Relaxed structures from a DFT study of Nb on Hf's site near the interface of monoclinic HfO2(001) on amorphous SiO2

They can include metastable forms and reference structures, such as a clean host or a free molecule. Learned potentials proposed many of the starting structures, and made any amorphous part.

A periodic cell (Hf49NbO178Si39, charge -1, net moment 2 μB), relaxed in HSE06:
267
Lattice="11.4649 0 0 0.1224 11.5557 0 0 0 26.6217" pbc="T T T"
O 0.52 4.072 0.039
O 10.497 1.818 0.105
O 2.862 8.685 0.079
O 7.905 8.807 0.091
O 3.45 11.32 0.094
O 1.114 6.76 0.161
O 6.184 4.137 0.295
O 2.77 2.287 0.493
O 9.636 5.295 0.505
O 0.561 9.321 0.509
O 7.447 0.245 0.629
Hf 5.672 11.39 0.7
O 5.291 7.036 0.894
Nb 3.288 6.763 1.025
Hf 9.969 9.005 0.968
Hf 0.789 2.235 1.217
Hf 7.768 4.479 1.248
Hf 9.114 0.785 1.403
Hf 4.737 3.201 1.387
Hf 0.139 5.589 1.557
Hf 6.74 7.932 1.631
Hf 2.402 10.089 1.554
O 1.193 0.323 1.78
O 8.316 2.678 1.818
O 3.598 4.794 1.788
O 5.857 9.73 1.897
O 10.62 7.348 1.985
O 5.492 1.446 2.375
O 10.12 10.695 2.387
O 0.908 3.781 2.534
O 7.742 6.163 2.45
O 3.266 8.432 2.636
O 10.822 1.754 2.736
O 8.616 8.67 2.715
O 6.313 4.018 2.825
O 1.699 6.294 2.774
O 3.87 10.983 2.766
O 3.541 2.812 3.248
O 10.329 5.119 3.211
O 8.152 0.56 3.291
O 1.211 9.741 3.266
O 5.93 7.6 3.539
Hf 0.209 0.001 3.641
Hf 2.663 4.609 3.64
Hf 7.141 2.285 3.682
Hf 9.486 6.976 3.683
Hf 4.842 9.342 3.734
Hf 3.978 1.034 4.031
Hf 10.866 3.362 4.139
Hf 1.782 7.942 4.122
Hf 8.662 10.29 4.08
Hf 6.314 5.698 4.16
O 1.935 0.771 4.419
O 8.86 3.043 4.502
O 4.334 5.375 4.498
O 11.223 7.564 4.549
O 6.66 10.054 4.462
O 5.866 1.31 5.047
O 10.539 10.551 5.042
O 1.307 3.63 5.096
O 8.216 5.929 5.108
O 3.655 8.237 5.183
O 11.149 1.466 5.332
O 4.377 10.71 5.348
O 6.607 3.768 5.385
O 2.064 6.082 5.398
O 8.95 8.382 5.369
O 3.599 2.03 5.918
O 10.5 4.39 5.947
O 1.367 8.978 5.912
O 8.285 11.294 5.931
O 5.961 6.575 6.064
Hf 1.595 1.738 6.265
Hf 8.485 4.055 6.324
Hf 10.856 8.62 6.317
Hf 6.289 10.962 6.283
Hf 3.928 6.356 6.361
Hf 9.906 0.416 6.694
Hf 5.318 2.749 6.708
Hf 3.112 9.651 6.738
Hf 0.782 5.063 6.758
Hf 7.701 7.345 6.773
O 2.138 11.442 7.043
O 8.972 2.236 7.128
O 4.362 4.526 7.142
O 6.713 9.118 7.099
O 11.316 6.854 7.222
O 10.879 10.278 7.638
O 6.211 1.051 7.662
O 1.653 3.357 7.709
O 8.573 5.656 7.762
O 4.002 7.955 7.777
O 0.106 1.291 7.943
O 4.788 10.518 7.93
O 7.025 3.626 7.988
O 2.448 5.918 8.029
O 9.358 8.191 8.027
O 8.832 0.082 8.518
O 4.286 2.43 8.545
O 2.007 9.297 8.503
O 11.155 4.705 8.607
O 6.673 7.035 8.683
Hf 7.913 1.869 8.886
Hf 5.671 8.802 8.928
Hf 1.09 11.111 8.857
Hf 3.322 4.204 8.956
Hf 10.236 6.508 9.044
Hf 4.707 0.593 9.275
Hf 9.38 9.831 9.34
Hf 0.161 2.894 9.356
Hf 7.103 5.202 9.416
Hf 2.493 7.551 9.437
O 2.709 0.25 9.664
O 7.395 9.537 9.723
O 9.639 2.437 9.865
O 5.097 4.895 9.855
O 0.528 7.103 9.911
O 11.255 10.126 10.194
O 6.589 0.837 10.251
O 2.019 3.174 10.3
O 8.96 5.375 10.389
O 4.425 7.732 10.392
O 0.466 0.987 10.539
O 7.337 3.288 10.523
O 5.141 10.223 10.508
O 2.83 5.595 10.624
O 9.693 7.906 10.728
O 4.32 1.613 11.067
O 2.11 8.833 11.099
O 8.97 10.946 11.132
O 11.252 3.873 11.244
Hf 2.322 1.204 11.511
O 6.715 6.117 11.518
Hf 9.217 3.627 11.568
Hf 4.712 5.924 11.608
Hf 7.064 10.453 11.591
Hf 0.114 8.248 11.693
Hf 6.131 2.196 11.78
Hf 10.755 11.528 11.815
Hf 3.848 9.463 11.886
Hf 1.554 4.587 12.013
O 3.021 11.138 12.345
Hf 8.413 7.027 12.368
O 7.527 8.755 12.371
O 5.009 3.852 12.479
O 1.459 6.868 12.557
O 11.021 9.836 12.702
O 9.635 1.642 12.791
O 2.539 2.886 12.837
O 7.201 0.668 12.872
O 7.614 3.068 13.031
O 3.997 7.715 13
O 0.684 0.648 13.145
O 9.35 4.939 13.076
O 5.455 10.502 13.08
O 10.485 7.068 13.173
O 3.287 5.39 13.256
Si 3.995 3.103 13.526
O 4.776 1.597 13.597
Si 8.246 1.701 13.632
O 0.476 4.775 13.643
Si 2.711 6.878 13.574
Si 10.588 5.575 13.922
Si 5.026 0.049 14.222
O 1.594 9.811 14.261
O 8.068 6.92 14.357
Si 0.812 11.267 14.45
O 3.895 3.521 15.039
O 2.288 7.392 15.054
O 10.773 11.007 15.05
O 3.916 11.053 15.068
O 8.19 1.677 15.257
O 6.127 0.245 15.377
O 10.407 5.366 15.524
Si 1.605 8.786 15.525
O 8.955 9.095 15.561
O 1.496 0.389 15.707
Si 8.221 7.645 15.765
O 11.526 8.64 15.956
Si 10.344 9.762 16.003
Si 6.882 1.382 16.219
Si 2.886 11.113 16.289
O 5.992 2.735 16.428
O 6.768 7.835 16.425
Si 4.598 3.578 16.474
O 2.451 9.584 16.667
O 4.765 5.151 16.777
O 9.027 6.872 16.971
Si 10.253 5.83 17.058
O 3.518 2.956 17.488
O 10.223 10.319 17.498
O 3.388 0.311 17.56
O 0.148 6.549 17.557
O 4.567 7.701 17.649
O 7.199 0.772 17.681
Si 6.077 8.304 17.788
Si 4.189 6.144 17.924
O 6.321 9.89 17.867
O 2.61 5.99 18.117
O 10.015 4.666 18.203
Si 3.062 1.686 18.355
O 1.489 1.718 18.679
Si 7.026 11.081 18.702
Si 1.191 6.366 18.766
Si 10.057 10.59 19.064
O 6.628 7.69 19.196
O 4.955 5.658 19.256
O 10.732 0.382 19.429
O 8.461 10.697 19.365
O 1.319 7.722 19.612
O 3.964 1.73 19.674
Si 10.699 4.379 19.678
O 0.639 5.185 19.719
Si 0.378 1.472 19.836
O 5.937 11.39 19.849
O 10.745 9.393 19.913
O 11.012 2.836 19.985
Si 6.115 6.426 20.065
O 7.357 5.446 20.312
O 1.816 10.13 20.436
Si 0.725 8.923 20.487
Si 4.813 0.793 20.67
O 9.77 4.861 20.91
O 1.183 1.004 21.18
O 5.833 1.727 21.482
Si 8.307 5.015 21.546
O 5.435 6.812 21.489
O 3.796 11.55 21.535
Si 2.192 11.24 21.571
O 5.205 4.19 21.989
O 0.551 8.483 22.036
O 7.733 3.597 22.142
Si 6.233 2.999 22.373
Si 5.011 5.69 22.585
O 8.283 6.204 22.664
O 1.702 10.616 22.998
O 3.532 5.83 23.14
Si 0.733 9.341 23.397
O 6.01 5.814 23.844
O 6.055 2.435 23.884
O 10.755 9.819 23.912
Si 7.388 6.609 23.977
O 7.087 8.165 24.235
O 10.113 0.691 24.332
O 1.709 4.618 24.342
O 11.21 2.969 24.415
O 8.263 10.392 24.48
O 3.529 1.4 24.58
Si 3.208 5.152 24.597
O 1.323 8.435 24.584
O 10.716 5.493 24.743
Si 9.786 10.753 24.791
Si 4.805 2.4 24.895
O 4.149 3.857 24.89
Si 0.328 4.34 25.052
Si 11.085 1.595 25.207
O 8.153 6.023 25.276
Si 7.252 9.404 25.291
O 1.124 1.055 25.652
O 5.934 10.204 25.712
O 3.417 6.154 25.763
Si 9.689 6.21 25.759
Si 2.759 1.079 25.974
O 10.115 7.724 25.985
Si 1.377 8.249 26.186
O 5.209 1.813 26.363
O 9.949 10.745 26.403

A periodic cell (Hf49NbO178Si39, charge -1, net moment 2 μB), relaxed in HSE06:
267
Lattice="11.4649 0 0 0.1224 11.5557 0 0 0 26.6217" pbc="T T T"
O 10.469 1.82 0.085
O 0.481 4.038 0.071
O 1.046 6.662 0.109
O 2.934 8.547 0.129
O 7.909 8.838 0.106
O 3.404 11.258 0.057
O 6.121 3.849 0.208
O 2.749 2.258 0.499
O 0.631 9.247 0.49
O 7.439 0.251 0.606
O 9.581 5.315 0.576
Hf 5.675 11.363 0.646
O 5.981 6.372 0.881
Nb 3.973 6.854 0.986
Hf 10.013 9.011 0.95
Hf 0.757 2.212 1.216
Hf 7.557 4.613 1.179
Hf 9.073 0.859 1.409
Hf 4.655 3.137 1.356
Hf 2.398 10.049 1.539
Hf 0.136 5.59 1.581
Hf 6.85 7.935 1.686
O 1.181 0.288 1.773
O 8.261 2.767 1.799
O 3.704 4.907 1.783
O 5.812 9.676 1.834
O 10.629 7.369 2.012
O 5.454 1.438 2.349
O 10.097 10.713 2.382
O 0.916 3.751 2.532
O 7.823 6.165 2.619
O 3.285 8.338 2.583
O 10.806 1.746 2.733
O 8.595 8.671 2.699
O 6.251 4.062 2.792
O 3.848 10.954 2.765
O 1.597 6.245 2.879
O 3.498 2.821 3.208
O 8.125 0.59 3.276
O 10.374 5.136 3.281
O 1.236 9.719 3.258
O 5.822 7.548 3.445
Hf 7.149 2.346 3.637
Hf 2.656 4.638 3.635
Hf 0.339 11.544 3.629
Hf 9.502 6.96 3.712
Hf 4.825 9.342 3.715
Hf 3.977 1.045 4.009
Hf 10.875 3.365 4.143
Hf 1.772 7.91 4.122
Hf 8.667 10.313 4.063
Hf 6.335 5.689 4.184
O 1.936 0.772 4.408
O 6.655 10.023 4.427
O 8.86 3.054 4.505
O 4.332 5.378 4.505
O 11.238 7.574 4.582
O 5.867 1.333 5.015
O 10.54 10.553 5.03
O 1.316 3.647 5.098
O 8.235 5.934 5.181
O 3.651 8.255 5.162
O 11.158 1.464 5.329
O 4.384 10.723 5.333
O 6.61 3.792 5.366
O 2.08 6.094 5.433
O 8.953 8.395 5.365
O 3.601 2.048 5.889
O 1.371 8.987 5.916
O 8.283 11.304 5.9
O 10.511 4.366 5.976
O 5.965 6.627 6.042
Hf 1.599 1.746 6.256
Hf 8.497 4.061 6.334
Hf 10.864 8.624 6.324
Hf 6.29 10.967 6.26
Hf 3.94 6.36 6.365
Hf 9.908 0.42 6.685
Hf 5.323 2.751 6.689
Hf 3.113 9.659 6.726
Hf 0.789 5.065 6.769
Hf 7.717 7.352 6.789
O 2.148 11.454 7.04
O 8.976 2.23 7.126
O 4.385 4.537 7.146
O 6.728 9.136 7.098
O 11.319 6.856 7.235
O 6.214 1.053 7.64
O 10.883 10.289 7.634
O 1.662 3.357 7.71
O 8.582 5.655 7.794
O 4.005 7.967 7.767
O 0.108 1.295 7.94
O 4.794 10.525 7.919
O 7.031 3.627 7.98
O 2.462 5.917 8.042
O 9.364 8.195 8.033
O 8.824 0.077 8.503
O 4.288 2.428 8.524
O 2.013 9.304 8.502
O 11.171 4.71 8.623
O 6.666 7.034 8.677
Hf 7.917 1.87 8.88
Hf 5.674 8.81 8.918
Hf 1.095 11.116 8.854
Hf 3.333 4.205 8.957
Hf 10.244 6.508 9.056
Hf 4.711 0.596 9.263
Hf 9.384 9.837 9.339
Hf 0.169 2.893 9.357
Hf 7.112 5.205 9.422
Hf 2.498 7.556 9.436
O 2.716 0.252 9.661
O 7.401 9.527 9.727
O 9.644 2.436 9.862
O 5.106 4.89 9.858
O 0.538 7.106 9.918
O 6.592 0.839 10.239
O 11.259 10.131 10.191
O 2.027 3.174 10.301
O 8.967 5.377 10.407
O 4.429 7.735 10.386
O 0.474 0.989 10.54
O 7.343 3.288 10.519
O 5.146 10.224 10.501
O 2.84 5.593 10.629
O 9.702 7.903 10.735
O 4.325 1.618 11.056
O 2.114 8.835 11.102
O 8.974 10.952 11.126
O 11.26 3.864 11.251
Hf 2.331 1.204 11.509
O 6.721 6.122 11.518
Hf 9.225 3.624 11.572
Hf 4.717 5.923 11.608
Hf 7.07 10.447 11.588
Hf 0.122 8.245 11.7
Hf 6.137 2.195 11.774
Hf 10.761 11.528 11.814
Hf 3.855 9.462 11.882
Hf 1.562 4.583 12.015
O 3.029 11.138 12.343
Hf 8.423 7.024 12.375
O 7.543 8.757 12.378
O 5.018 3.848 12.48
O 1.468 6.866 12.561
O 11.02 9.835 12.702
O 9.639 1.637 12.793
O 2.547 2.882 12.838
O 7.204 0.665 12.866
O 7.618 3.064 13.028
O 4.006 7.712 12.995
O 9.359 4.93 13.087
O 5.462 10.495 13.075
O 0.684 0.637 13.151
O 10.493 7.06 13.18
O 3.298 5.385 13.257
Si 4.004 3.099 13.527
O 4.781 1.59 13.592
Si 8.248 1.697 13.629
O 0.488 4.772 13.647
Si 2.722 6.873 13.573
Si 10.598 5.567 13.93
Si 5.03 0.042 14.217
O 1.597 9.796 14.259
O 8.078 6.918 14.366
Si 0.813 11.252 14.453
O 3.907 3.514 15.041
O 2.306 7.381 15.056
O 3.921 11.042 15.062
O 10.78 10.986 15.067
O 8.19 1.672 15.255
O 6.131 0.234 15.373
O 10.42 5.354 15.532
Si 1.615 8.771 15.525
O 8.962 9.08 15.599
O 1.501 0.375 15.707
Si 8.227 7.628 15.782
O 11.537 8.614 15.955
Si 10.36 9.741 16.023
Si 6.887 1.367 16.219
Si 2.893 11.1 16.285
O 5.992 2.716 16.441
O 6.772 7.814 16.44
Si 4.599 3.561 16.482
O 2.46 9.571 16.664
O 4.767 5.131 16.796
O 9.027 6.842 16.984
Si 10.259 5.808 17.07
O 3.51 2.938 17.486
O 10.271 10.287 17.525
O 3.398 0.294 17.556
O 0.148 6.533 17.575
O 7.216 0.75 17.676
O 4.567 7.684 17.659
Si 6.077 8.29 17.798
Si 4.19 6.127 17.939
O 6.322 9.876 17.871
O 2.611 5.969 18.134
O 10.024 4.64 18.213
Si 3.066 1.665 18.356
O 1.496 1.685 18.694
Si 7.041 11.062 18.701
Si 1.192 6.349 18.782
Si 10.076 10.563 19.087
O 6.623 7.685 19.213
O 4.957 5.648 19.273
O 8.475 10.668 19.361
O 10.739 0.361 19.459
O 1.327 7.706 19.625
O 3.977 1.711 19.668
Si 10.702 4.355 19.692
O 0.636 5.173 19.739
Si 0.391 1.447 19.859
O 5.962 11.383 19.854
O 11.031 2.816 20.003
O 10.755 9.374 19.956
Si 6.11 6.424 20.084
O 7.354 5.45 20.343
Si 0.742 8.901 20.514
O 1.83 10.11 20.451
Si 4.827 0.779 20.666
O 9.761 4.825 20.92
O 1.199 0.979 21.202
O 5.833 1.725 21.481
O 5.421 6.812 21.505
O 3.819 11.531 21.533
Si 8.305 4.997 21.568
Si 2.216 11.217 21.586
O 5.172 4.191 21.991
O 0.597 8.451 22.063
O 7.707 3.59 22.162
Si 6.203 3 22.377
Si 5 5.689 22.598
O 8.299 6.173 22.699
O 1.758 10.581 23.019
O 3.535 5.843 23.189
Si 0.799 9.302 23.429
O 5.988 2.447 23.886
O 6.009 5.79 23.851
O 10.825 9.795 23.941
Si 7.394 6.569 24.005
O 10.134 0.68 24.309
O 7.114 8.13 24.257
O 11.29 2.962 24.409
O 3.439 1.425 24.54
O 1.695 4.764 24.451
O 8.313 10.358 24.464
O 1.407 8.389 24.606
Si 3.222 5.2 24.662
O 10.646 5.442 24.778
Si 9.834 10.736 24.784
Si 4.737 2.391 24.888
O 4.091 3.859 24.962
Si 0.315 4.351 25.096
Si 11.089 1.592 25.198
O 8.117 5.961 25.319
Si 7.288 9.392 25.281
O 1.101 1.024 25.682
O 5.951 10.185 25.661
O 3.551 6.231 25.803
Si 9.654 6.183 25.811
Si 2.743 1.049 25.965
O 10.059 7.711 25.99
Si 1.447 8.124 26.206
O 5.088 1.682 26.317
O 9.995 10.733 26.393

A periodic cell (Hf49NbO178Si39, charge -2, net moment 1 μB), relaxed in HSE06:
267
Lattice="11.4649 0 0 0.1224 11.5557 0 0 0 26.6217" pbc="T T T"
O 0.518 4.079 0.043
O 10.501 1.819 0.109
O 2.859 8.695 0.081
O 7.903 8.81 0.089
O 3.454 11.328 0.096
O 1.113 6.766 0.162
O 6.188 4.149 0.293
O 2.766 2.296 0.49
O 9.631 5.303 0.499
O 0.558 9.328 0.516
O 7.449 0.249 0.633
Hf 5.672 11.401 0.715
O 5.29 7.047 0.892
Nb 3.287 6.772 1.03
Hf 9.965 9.013 0.977
Hf 0.788 2.242 1.228
Hf 7.768 4.487 1.254
Hf 9.113 0.794 1.415
Hf 4.742 3.214 1.396
Hf 0.137 5.598 1.567
Hf 6.738 7.94 1.639
Hf 2.402 10.098 1.565
O 1.195 0.333 1.781
O 8.318 2.685 1.815
O 3.596 4.802 1.786
O 5.856 9.739 1.896
O 10.614 7.354 1.982
O 5.494 1.451 2.372
O 10.12 10.701 2.387
O 0.908 3.789 2.537
O 7.741 6.171 2.45
O 3.266 8.441 2.638
O 10.821 1.761 2.74
O 8.614 8.68 2.716
O 6.311 4.024 2.821
O 1.7 6.304 2.771
O 3.872 10.993 2.767
O 10.331 5.13 3.215
O 8.157 0.572 3.299
O 3.548 2.825 3.251
O 1.214 9.754 3.27
O 5.932 7.612 3.541
Hf 0.208 0.013 3.655
Hf 7.142 2.297 3.693
Hf 2.662 4.621 3.65
Hf 9.484 6.987 3.695
Hf 4.842 9.354 3.745
Hf 3.976 1.045 4.043
Hf 1.783 7.952 4.132
Hf 8.661 10.298 4.095
Hf 10.866 3.37 4.154
Hf 6.316 5.706 4.17
O 1.934 0.786 4.417
O 8.859 3.057 4.498
O 4.334 5.393 4.487
O 11.223 7.58 4.544
O 6.658 10.073 4.458
O 5.87 1.323 5.046
O 10.541 10.568 5.044
O 1.312 3.645 5.093
O 8.219 5.943 5.107
O 3.657 8.253 5.183
O 11.15 1.48 5.337
O 4.376 10.725 5.348
O 6.607 3.78 5.374
O 2.066 6.097 5.391
O 8.952 8.397 5.366
O 3.6 2.031 5.92
O 1.367 8.987 5.914
O 8.286 11.289 5.945
O 10.501 4.39 5.956
O 5.961 6.58 6.062
Hf 1.595 1.75 6.279
Hf 8.48 4.052 6.342
Hf 10.853 8.634 6.328
Hf 6.285 10.975 6.298
Hf 3.928 6.367 6.368
Hf 9.897 0.439 6.718
Hf 5.326 2.761 6.721
Hf 0.78 5.081 6.768
Hf 7.699 7.357 6.785
Hf 3.112 9.663 6.75
O 2.135 11.451 7.04
O 8.949 2.233 7.119
O 4.35 4.531 7.12
O 6.708 9.13 7.088
O 11.313 6.869 7.213
O 10.879 10.285 7.644
O 6.206 1.056 7.663
O 1.651 3.369 7.703
O 8.578 5.66 7.76
O 4.002 7.964 7.774
O 0.111 1.301 7.945
O 4.785 10.523 7.93
O 7.015 3.634 7.97
O 2.448 5.931 8.021
O 9.356 8.202 8.024
O 8.854 0.106 8.547
O 4.287 2.449 8.542
O 2.008 9.308 8.507
O 11.184 4.739 8.612
O 6.675 7.064 8.665
Hf 7.899 1.881 8.944
Hf 5.67 8.814 8.934
Hf 1.085 11.123 8.868
Hf 3.324 4.219 8.959
Hf 10.228 6.517 9.06
Hf 4.713 0.611 9.285
Hf 0.17 2.918 9.365
Hf 7.113 5.219 9.415
Hf 2.492 7.557 9.445
Hf 9.388 9.838 9.355
O 2.708 0.255 9.657
O 7.401 9.547 9.714
O 9.646 2.547 9.771
O 5.07 4.96 9.812
O 0.525 7.121 9.909
O 6.583 0.794 10.239
O 11.269 10.134 10.205
O 2.046 3.174 10.298
O 8.956 5.435 10.408
O 4.417 7.746 10.388
O 0.461 0.999 10.547
O 7.236 3.413 10.492
O 5.146 10.217 10.514
O 2.806 5.604 10.626
O 9.702 7.935 10.721
O 4.343 1.598 11.069
O 2.11 8.827 11.107
O 8.987 10.932 11.148
O 11.262 3.838 11.251
Hf 2.349 1.204 11.504
O 6.695 6.132 11.501
Hf 9.153 3.528 11.557
Hf 4.707 5.908 11.602
Hf 7.076 10.439 11.603
Hf 0.118 8.247 11.7
Hf 6.22 2.178 11.783
Hf 10.765 11.53 11.837
Hf 3.858 9.453 11.888
Hf 1.545 4.564 12.015
Hf 8.424 6.983 12.323
O 7.537 8.727 12.348
O 3.024 11.127 12.337
O 5.034 3.859 12.457
O 1.45 6.87 12.575
O 11.04 9.834 12.72
O 2.563 2.873 12.836
O 7.235 0.603 12.932
O 9.67 1.621 12.856
O 3.999 7.703 13.001
O 7.594 3.049 13.129
O 9.322 4.913 13.051
O 5.46 10.476 13.093
O 0.702 0.639 13.163
O 10.476 7.04 13.156
O 3.282 5.378 13.256
Si 4.035 3.089 13.495
O 4.811 1.585 13.59
O 0.466 4.756 13.645
Si 2.713 6.865 13.572
Si 8.26 1.669 13.662
Si 10.56 5.536 13.89
Si 5.049 0.044 14.217
O 8.054 6.895 14.332
O 1.609 9.8 14.272
Si 0.821 11.254 14.458
O 3.935 3.509 15.014
O 2.306 7.377 15.063
O 10.785 10.989 15.071
O 3.921 11.064 15.058
O 8.211 1.637 15.297
O 6.119 0.23 15.408
O 10.382 5.335 15.503
Si 1.625 8.771 15.53
O 8.973 9.061 15.535
O 1.497 0.37 15.727
Si 8.216 7.621 15.731
O 11.548 8.626 15.973
Si 10.351 9.732 15.999
Si 6.891 1.365 16.234
Si 2.9 11.1 16.283
O 6.769 7.84 16.406
O 6.005 2.723 16.451
Si 4.61 3.561 16.457
O 2.478 9.567 16.668
O 4.762 5.134 16.777
Si 10.232 5.803 17.03
O 9.008 6.846 16.953
O 3.515 2.94 17.463
O 0.128 6.519 17.541
O 10.192 10.267 17.502
O 3.395 0.292 17.565
O 4.568 7.685 17.64
O 7.194 0.76 17.706
Si 6.08 8.288 17.773
Si 4.179 6.13 17.914
O 6.316 9.873 17.881
O 2.598 5.986 18.106
O 9.997 4.642 18.187
Si 3.063 1.676 18.338
O 1.489 1.712 18.667
Si 1.172 6.348 18.748
Si 7.018 11.066 18.714
Si 10.044 10.569 19.061
O 6.63 7.663 19.179
O 4.931 5.648 19.257
O 10.73 0.365 19.396
O 8.453 10.683 19.384
O 1.289 7.701 19.604
O 3.96 1.728 19.664
Si 10.683 4.36 19.657
O 0.626 5.163 19.701
Si 0.37 1.457 19.811
O 10.734 9.387 19.931
O 5.928 11.376 19.863
O 10.998 2.816 19.969
Si 6.102 6.41 20.053
O 7.338 5.422 20.302
O 1.814 10.106 20.432
Si 0.716 8.905 20.488
Si 4.803 0.791 20.664
O 9.757 4.845 20.893
O 1.166 0.985 21.16
O 5.818 1.728 21.479
Si 8.296 5.006 21.534
O 5.431 6.808 21.479
O 3.782 11.549 21.526
Si 2.181 11.228 21.558
O 5.199 4.192 21.994
O 0.552 8.468 22.039
O 7.725 3.592 22.14
Si 6.224 2.997 22.374
Si 5.009 5.695 22.584
O 8.274 6.206 22.642
O 1.693 10.611 22.989
O 3.53 5.838 23.14
Si 0.726 9.338 23.397
O 6.012 5.827 23.837
O 6.052 2.432 23.883
O 10.745 9.821 23.899
Si 7.392 6.62 23.964
O 7.091 8.176 24.227
O 10.118 0.693 24.331
O 1.712 4.616 24.344
O 11.209 2.973 24.422
O 8.261 10.4 24.479
O 3.529 1.408 24.583
Si 3.208 5.158 24.599
O 1.318 8.444 24.59
O 10.725 5.502 24.742
Si 9.786 10.756 24.79
Si 4.805 2.406 24.9
O 4.157 3.866 24.878
Si 0.33 4.345 25.059
Si 11.088 1.596 25.212
O 8.165 6.031 25.252
Si 7.25 9.412 25.294
O 1.126 1.051 25.643
O 5.934 10.214 25.712
O 3.416 6.16 25.763
Si 9.694 6.221 25.757
Si 2.758 1.084 25.978
O 10.117 7.735 25.981
Si 1.373 8.258 26.195
O 5.211 1.825 26.367
O 9.952 10.745 26.399
